Within PBEsol + Boltzmann transport with a constant mean free path, Zr5Pb3Te (P63/mcm) (r2SCAN structure) (remark: not checked against measurements) is found to have a transverse orbital magnetoresistance Δρ/ρ (averaged over three axes, with field times mean free path at 100 T nm) of 3.2 %, a transverse orbital magnetoresistance Δρ/ρ (averaged over three axes, with field times mean free path at 1000 T nm) of 110 %, a longitudinal orbital magnetoresistance Δρ/ρ (averaged over three axes, with field times mean free path at 100 T nm) of 1.5 % and a longitudinal orbital magnetoresistance Δρ/ρ (averaged over three axes, with field times mean free path at 1000 T nm) of 35 %.

Within r²SCAN+rVV10, one H2 molecule in porous organosilicate glass (SiCOH) with a CH3:Si ratio of 2:3 (Si27C18O45H54 model) (at one cell's lowest site, centred 2.78 Å from the nearest atom of the undisturbed glass, closest contact H to H 2.68 Å, at rest) (remark: the glass is a bond-switching model) is found to have a harmonic wavenumber of the guest with the glass held still (highest mode) of 4380 cm-1, a harmonic wavenumber of the guest with the glass held still (2nd highest mode) of 250 cm-1, a harmonic wavenumber of the guest with the glass held still (3rd highest mode) of 200 cm-1, a harmonic wavenumber of the guest with the glass held still (4th highest mode) of 170 cm-1 and a harmonic wavenumber of the guest with the glass held still (5th highest mode) of 150 cm-1.

Dicarbonyl(methylcyclopentadienyl)(nitrosyl)molybdenum adsorbed on a full inhibitor layer of aniline (bound by aniline + OH* → C6H6N* + H2O; 4.5 per nm²), less one molecule per cell, on a-Al2O3 slab with 7.2 surface OH per nm² (1.11 nm² cell) was studied in HSE06-D3(BJ)//r²SCAN+rVV10 (remark: not checked against measurements; one patch of a glass that a learned potential made; the slab has a lower form), where its molecular adsorption energy (negative if bound) equals -0.68 eV.

Within ωB97M-V/SMD//B3LYP-D4, the Si-Si cleavage step of SiGe etching by aqueous HF (modeled with the SiH2(OH)-Si(GeH3)3 cluster) (3 further explicit waters, etchant at 1 mol/L, associative path) (remark: this method missed its lab check) is found to have a Gibbs energy of the product complex relative to the separated reactants (25 °C) of -88.3 kJ/mol.

Within HISS, H interstitial in amorphous In-Zn-O (In:Zn = 1:2) (156-atom sample no. 7, Fermi level at the conduction band minimum, against ½H2) (remark: a learned potential made the glass; not checked against measurements; includes a lasting rearrangement of the glass) is found to have a formation energy at the most stable site (charge -1, as a hydroxyl beside two trapped electrons) of -0.14 eV.

ion-pair production in the gas phase (e + VBr3 → VBr2⁺ + Br⁻ + e) was studied in ωB97M-V//ωB97X-D3(BJ) (remark: not checked against measurements), where its thermochemical threshold energy at 0 K equals 8.43 eV.

Within HSE06, interstitial fluorine neighboring interstitial hydrogen in GaN (charge +1, spin 1/2, about C1 symmetry, nucleus: Ga with 4 N at 1.92 to 1.95 Å, 4.38 Å from the atom with the most spin) (remark: a lower, rearranged state exists; the isotropic part lacks core polarization) is found to have a principal ⁶⁹Ga hyperfine value (smallest in size) of 4.53 MHz, a principal ⁶⁹Ga hyperfine value (middle in size) of 4.66 MHz and a principal ⁶⁹Ga hyperfine value (largest in size) of 11.3 MHz.

Within r²SCAN+rVV10, the reaction Ru(tmm)(CO)3 → Ru(tmm)(CO)3* (between the inhibitors; Ru(tmm)(CO)3 = tricarbonyl(trimethylenemethane)ruthenium) at a full inhibitor layer of pivalic acid (bound by tBuCOOH → C5H9O2* + ½ H2; 3.8 per nm²), less one molecule per cell, on bare ruthenium(0001) (1.57 nm² cell) (remark: not checked against measurements; the inhibitors move aside, over an unknown barrier) is found to have a reaction energy (from the separated reactants to the adsorbed products) of -2.75 eV.

Within HISS, a near-interface O vacancy in interface model 2 of SiO2 on Si(001) (1.4 Å into the Si from interface 1, total charge 0, reaction: Si-Si + H2O → Si-OH + H-Si) (remark: one path at one site in one model; may include a change elsewhere in the stack; not checked against measurements) is found to have an energy of the initial state relative to the neutral site alone and H2O in the gas of -0.01 eV, an energy of the transition state relative to the neutral site alone and H2O in the gas of 1.47 eV and an energy of the final state relative to the neutral site alone and H2O in the gas of -0.04 eV.

An O atom (bonded to 1 In, 1 Ga and 2 Zn; 3.65 Å from the defect) at interstitial H (charge +1; as a hydroxyl; nearest metals In at 2.6 Å, In at 2.7 Å, In at 2.7 Å, Zn at 2.9 Å and Ga at 3.0 Å) in non-crystalline In–Ga–Zn oxide with [In]:[Ga]:[Zn] = 3:1:2 was studied in r2SCAN (remark: not checked against measurements; a learned potential made the glass; the structure isn't a minimum in HSE06; without the cell's charged background, about 0.2 eV higher per unit of positive charge; with the core hole its sign may differ), where its initial-state O 1s binding-energy shift (relative to its element's mean in the defect-free film) equals 0.20 eV and its initial-state O 1s binding-energy shift (relative to the same atom without the defect) equals -0.20 eV.

Within ωB97M-V/SMD//B3LYP-D4, the aqueous-phase reaction of H3PO4 with GeH2(GeH3)–OH (germanium cluster model) that breaks the Ge–O bond (3 further explicit waters, etchant at 1 mol/L, associative path) (remark: this method missed its lab check) is found to have a Gibbs energy barrier at 25 °C (largest rise from the reactants or any minimum reached first) of 47.7 kJ/mol, a log10 of the Eyring rate per bond in s⁻¹ (25 °C, 1 mol/L of etchant) of 4.4 and a log10 of the second-order Eyring rate constant per bond in L mol⁻¹ s⁻¹ (25 °C, dilute limit) of 4.4.

c-Ge (Fd-3m) at a substitutional Sb doping level of 2.0×10²⁰ cm⁻³ (atomic fraction 0.463%) (periodic array of neutral dopants, at the undoped r2SCAN lattice, no spin-orbit coupling, conduction band edge taken at L) was studied in TASK on r²SCAN geometries (remark: not checked against measurements; the sampled k-points may miss some valleys), where its Fermi level above the conduction band edge equals 0.199 eV.

the gas-phase dissociative ionization e⁻ + CHF=CF → CHFC + F⁺ + 2 e⁻ (parent molecule: 1,2-difluorovinyl radical) was studied in ωB97M-V//ωB97X-D3(BJ) (remark: not checked against measurements), where its thermochemical threshold energy at 0 K equals 21.70 eV.

A Zn atom (bonded to 4 O; to 5 O without the defect; 2.49 Å from the defect) at an O vacancy (charge 0; the missing O was bonded to 2 In, 1 Ga and 1 Zn; nearest metals Ga at 2.0 Å, Zn at 2.5 Å, In at 2.6 Å, In at 2.9 Å and Zn at 3.3 Å) in low-density amorphous structure of InGaZnO4 at 4.75 grams per cubic centimetre was studied in LAK on r²SCAN geometries (remark: such values missed their lab check; a learned potential made the glass; the sign means little, as η is near 1), where its quadrupole coupling C_Q of ⁶⁷Zn equals 40.0 MHz.

Within harmonic transition-state theory on optB88-vdW//rev-vdW-DF2, OSiO* -> SiO* + O* on IrSi(011) with Si termination, in the b < a < c setting (remark: the same calculation in rev-vdW-DF2 missed its lab check on barriers) is found to have a log10 of the forward rate constant in s⁻¹ (200 °C) of 0.1, a log10 of the forward rate constant in s⁻¹ (300 °C) of 2.5, a log10 of the forward rate constant in s⁻¹ (400 °C) of 4.1 and a log10 of the backward rate constant in s⁻¹ (300 °C, per site at unit coverages) of 12.5.

Within r²SCAN-D4//ωB97X-D3(BJ), the gas-phase ion-pair formation e⁻ + Ir(PMe3) → Ir⁻ + PMe3⁺ + e⁻ (remark: not checked against measurements) is found to have a thermochemical threshold energy at 0 K of 8.87 eV.

SiH2(NHtBu)2 adsorbed on bare Mo(110) (coverage 0.65 per nm², reacted: split into SiC8H21N2 (on Mo) and H (on Mo), 1 Si-H bond opened) was studied in r²SCAN+rVV10 (remark: this method missed its lab check; other products may be lower), where its reactive adsorption energy from the gas (negative if exothermic) equals -4.02 eV.

the gas-phase reaction Mo(iPrCp)2H2 + NH3 → Mo(iPrCp)2H(NH2) + H2 was studied in ωB97M(2)//PBE0-D3(BJ) (remark: not checked against measurements), where its reaction enthalpy at 298 K equals 68.1 kJ/mol.

the gas-phase reaction AsH2(OSiMe3) → AsH2 + OSiMe3 was studied in r²SCAN-D4//PBE0-D3(BJ) (remark: not checked against measurements), where its bond dissociation enthalpy at 298 K equals 311.8 kJ/mol.

wurtzite AlN with Sc on 41.7% of the cation sites, with the dopants filling adjacent basal planes in turn (stress-free, Al28Sc20N48 cell, lowest unconstrained path found for polarization reversal in 48 formula units) was studied in r²SCAN+rVV10 (remark: not checked against measurements; its saddle is one of uniform reversal), where its switching barrier equals 47.2 meV per formula unit.

Within LAK on r²SCAN geometries, an O atom (bonded to 1 In, 1 Ga and 1 Zn; 2.91 Å from the defect) at interstitial H (charge -1; as a hydroxyl; nearest metals Zn at 2.6 Å, Zn at 2.6 Å, Ga at 2.6 Å, Ga at 2.6 Å and In at 2.9 Å) in non-crystalline In–Ga–Zn oxide with [In]:[Ga]:[Zn] = 1:1:2 (remark: such values missed their lab check; a learned potential made the glass; metals trap two of the electrons, and in HSE06 such forms are almost never as stable as charge +1; includes a lasting rearrangement of the glass) is found to have a quadrupole coupling C_Q of ¹⁷O of 4.23 MHz.

gaseous MoF5 was studied in PBE0-D3(BJ), where its dipole moment equals 0.73 D, its HOMO energy equals -8.03 eV, its calculated HOMO-LUMO gap equals 3.21 eV, its zero-point energy equals 29.0 kJ/mol and its standard entropy at 298 K equals 363 J/(mol K).

the aqueous conversion of [Zn(HCO3)(OH)(H2O)3] (trigonal bipyramidal, singlet, ligand bound by 1 O, protonated at O) to [Zn(CO3)(H2O)3] (trigonal bipyramidal, singlet, ligand bound by 2 O) (balanced by liquid water; ligand, in any protonation state: carbonate) was studied in ωB97M-V/SMD//B3LYP-D4 with no outer waters (remark: not checked against measurements), where its standard Gibbs energy change at 25 °C equals 0.4 kJ/mol.

the CHF2CF2⁻ + H dissociation channel of electron attachment to an isolated CHF2CHF2 molecule (parent molecule: 1,1,2,2-tetrafluoroethane) was studied in r²SCAN-D4//ωB97X-D3(BJ) (remark: not checked against measurements), where its thermochemical threshold energy at 0 K equals 2.76 eV.

interstitial H in amorphous In-Ga-Zn oxide (In:Ga:Zn = 2:1:2) (charge -1, with H bonded to Zn at 1.65 Å, In at 1.84 Å, and 2.43 Å from the nearest O) was studied in r2SCAN (remark: a learned potential made the glass; this method's wavenumbers just missed their lab check), where its highest harmonic wavenumber of H equals 1760 cm-1 and its Bader charge of H equals -0.40 e.

the reaction Al(CH3CH(CH2)CH3)2(CH3CH(CH3)O)* → Al(CH3CH(CH2)CH3)(CH3CH(CH3)O)* + CH3CH(CH2)CH3* on Al-terminated Al3Ti(110) was studied in optB88-vdW//rev-vdW-DF2 (remark: this method puts whole depositions too far uphill), where its reaction energy (each species adsorbed separately) equals -0.19 eV.

the gas-phase dissociation Ga(vinyl)3⁻ → Ga(vinyl)2 + C2H3⁻ was studied in ωB97M-V//ωB97X-D3(BJ) (remark: not checked against measurements), where its dissociation energy at 0 K equals 3.16 eV.

Within HSE06, a nitrogen substitutional on oxygen in ceria (CeO2) (Fm-3m) (remark: r2SCAN misplaces the host's 4f levels; an unsure finite-size correction; the host's gap may be too narrow; not checked against measurements) is found to have a transition level above valence band (+5/+4) of 1.42 eV and a transition level below conduction band (+5/+4) of 2.21 eV.

Within r2SCAN, La2InSi2 (Pbam) (r2SCAN structure, axes c < a < b) is found to have a mean Fermi velocity of 4.47 ×10⁵ m/s.

Within LAK ΔSCF on r²SCAN geometries, an O atom (bonded to 3 Hf at 1.99 to 2.11 Å; 3.3 Å into the monoclinic HfO2(001) from the electrode's outer plane) in a stack of monoclinic HfO2(001) between TiN(111) electrodes (remark: atoms' shifts narrowly missed their lab check; one small model of the interface; the shift's zero is unsure by a few tenths of an eV) is found to have a core-level O 1s binding-energy shift (relative to the mean line 3 to 5.5 Å from the metal in the monoclinic HfO2(001)) of -0.16 eV.

A nitrogen substitutional on oxygen neighboring a nitrogen substitutional on oxygen in ZnO (charge -1, spin 1/2, about Cs symmetry, nucleus: Zn with 1 N at 1.94 Å and 3 O at 1.99 to 2.02 Å, 1.94 Å from the atom with the most spin, mean of 2 alike) was studied in PBEsol on HSE06 geometries, where its quadrupole coupling eQVzz/h of ⁶⁷Zn equals -14.9 MHz and its net spin on the atom (in its Voronoi cell) equals 0.026 electrons.

Within PBEsol on HSE06 geometries, a boron substitutional on carbon neighboring a boron substitutional on carbon in 4H-SiC (4H polytype, charge -1, spin 1/2, on the quasi-cubic site of C and the quasi-cubic site of C, about Cs symmetry, nucleus: B with 4 Si at 1.92 to 1.96 Å, part of the defect and with the most spin, mean of 2 alike) is found to have an isotropic ¹¹B hyperfine coupling a of 16.7 MHz, an axial ¹¹B hyperfine coupling b (A∥ = a + 2b) of 14.0 MHz, a quadrupole coupling eQVzz/h of ¹¹B of 1.21 MHz and a net spin on the atom (in its Voronoi cell) of 0.200 electrons.